Simulation summary

r2SCAN gives the (011) surface of NaGaO2 (Pna21) a specific surface energy of 1.25 J/m^2.
RPBE predicts that the (0 0 1) facet of monoclinic Pd₃Bi₂S₂ (C2/m) has a RPBE ΔE_ads(*H) of 0.55 eV.
r2SCAN gives cubic Th₃ScN (Pm3̄m) a net magnetization of 0.00 Bohr magnetons per atom.
r2SCAN gives orthorhombic Gd₃Pt (Pnma) (remark: the magnetic order is undecided) a net magnetization of 5.95 Bohr magnetons per atom.
r2SCAN predicts that orthorhombic Ba₂AlGe₂ (Immm) has a ρ_calc of 4.93 g cm⁻³, a formation energy with respect to competing phases of 91 meV/atom, an atomization energy per atom of 3.63 eV atom⁻¹ and a Fermi-level density of states of 0.52 per eV per atom.
PET-MAD predicts that cubic Ca₃Ni₄Ga₄ (I4̄3m) (temperature: 1400) has a CTE anisotropy Δα (max − min over a, b and c) between 300 K and 1400 K, from MD using a universal MLIP of 0.0 10⁻⁶/K.
r2SCAN gives monoclinic KSbS₂ (C2/c) an electron DOS mass of 1.46 m0, a m*_DOS,h of 1.04 m0, a minimum energy separation to the next conduction band for states near the CBM of 0.00 eV, a m*_e along the lightest axis of 0.44 m0, an effective electron mass m_n* in the direction of largest mass of 4.52 m0 and an absolute CBM offset between spin channels of 0.00 eV.
r2SCAN predicts that the (1 3 0) facet of orthorhombic Tl₅Pb (Cmmm) has a specific surface energy of 0.38 J/m^2.
r2SCAN gives the (10-12) surface of SrCuP (P63/mmc) (remark: on (10−12), C next to Sr, H to P) a r2SCAN energy of CH₄ fragments coadsorbed on neighboring sites of 1.01 eV.
r2SCAN predicts that the (3 2 1) facet of tetragonal Nb₄MoSn₂Si (I4/mcm) has a specific surface energy of 1.89 J/m^2.
r2SCAN predicts that the (1 1 2) facet of orthorhombic Ca₂Ga₃ (Immm) (remark: on (112), next to Ca) has a dissociative adsorption barrier of gas-phase H₂ (r2SCAN) of 0.148 eV, a dissociation barrier of adsorbed H₂ (r2SCAN) of 0.27 eV and a r²SCAN transition state energy for dissociative chemisorption of H₂ of 0.15 eV.
r2SCAN gives interstitial F in ZnMoN2 (P63mc) a binding energy of a single interstitial F atom of 1.05 eV, a ΔV_rel(F_i) of 8.8 Å3 and a net spin moment change of the simulation cell after inserting one fluorine atom of 0.00 μ_B.